When PbSn₂Ir₃ (R32) is calculated with r²SCAN+rVV10, the average volume per atom is 20 Å³/atom.